According to HISS, the (100) surface of Si2CSn (space group Fmm2) (16.5 Å film) (remark: doubtful: it includes the strain energy of another functional's geometry) has a surface energy of 1.13 J/m².
At the vdW-DF-cx level, the (110) surface of Sc4AsSe4 (space group I4/m) (6.0 Å film) shows a surface energy of 1.16 J/m².
According to LDA, the (110) surface of GeO2 (space group C2/m) (11.3 Å film) (remark: doubtful: it includes the strain energy of another functional's geometry) has a surface energy of 2.10 J/m².
According to PBEsol, the (11-20) surface of MgLa2MnO6 (space group R-3) (5.5 Å film) has a surface energy of 1.18 J/m².
According to rigid-ion Morse (force field), the (11-20) surface of ilmenite ZnSnO3 (5.3 Å film) has a surface energy of 1.77 J/m².
At the PBEsol level, the (10-10) surface of AuAg5 (space group P-62m) (17.1 Å film) shows a surface energy of 1.13 J/m².
At the SevenNet-l3i5 (machine-learned potential) level, the (110) surface of YTaN2O (space group Pmc21) (9.4 Å film) shows a surface energy of 1.21 J/m².
At the PBEsol level, the (100) surface of Zr2VSi2 (space group P4/mbm) (13.3 Å film) shows a surface energy of 2.62 J/m².
At the MS0 level, the (001) surface of Ti3MoIr (space group Cmcm) (8.8 Å film) (remark: doubtful: it includes the strain energy of another functional's geometry) shows a surface energy of 2.43 J/m².
According to PBEsol, the (010) surface of La5IrGa2 (space group Pbam) (12.1 Å film) has a surface energy of 0.89 J/m².
According to HSE06, the (100) surface of La6AgGa (space group I4/mmm) (10.6 Å film) (remark: doubtful: it includes the strain energy of another functional's geometry) has a surface energy of 0.69 J/m².
At the HSE06 level, the (100) surface of V4Pd (space group Fmmm) (10.7 Å film) (remark: doubtful: it includes the strain energy of another functional's geometry) shows a surface energy of 2.49 J/m².
According to PBEsol+U, the (110) surface of CaZnP (space group C2/m) (14.9 Å film) (remark: doubtful: it includes the strain energy of another functional's geometry) has a surface energy of 1.13 J/m².
According to r²SCAN+SOC, the (11-20) surface of ordered Hg0.25Zn0.75S0.75Te0.25 (space group P3m1) (6.0 Å film) (remark: doubtful: it includes the strain energy of another functional's geometry) has a surface energy of 0.28 J/m².
According to Stillinger-Weber (force field), the (100) surface of Cd3Zn3S4Se2 (space group C2) (18.1 Å film) has a surface energy of 0.93 J/m².
According to HSE06, the (100) surface of InGa2N2As (space group Imm2) (5.2 Å film) (remark: doubtful: it includes the strain energy of another functional's geometry) has a surface energy of 0.84 J/m².